Computed values

zinc-blende GaAs in F-43m, no. 216, substitutional H on the As site, charge state 0, optimized geometry with off-center H, similar to an interstitial-vacancy complex by DFT (r2SCAN) => distance from H to Ga (the nearest Ga among the neighbors of H and of its starting site) 1.58 Å, distance from H to Ga (the 2nd to 3rd nearest Ga among the neighbors of H and of its starting site) 2.80 Å, distance from H to Ga (the 4th nearest Ga among the neighbors of H and of its starting site) 2.94 Å, distance from H to As (the 2 nearest As among the neighbors of H and of its starting site) 3.24 Å
wurtzite GaN in P63mc, no. 186, H at an interstitial site, charge state -1 by DFT (PBEsol) => distance from H to Ga (the 3 nearest Ga) 1.84 Å, stretching force constant between H and Ga (the 3 nearest Ga) 1.2 eV/Å², distance from H to N (the 3 nearest N) 2.30 Å, stretching force constant between H and N (the 3 nearest N) 2.6 eV/Å², distance from H to N (the 4th to 6th nearest N) 2.37 Å, stretching force constant between H and N (the 4th to 6th nearest N) 2.9 eV/Å²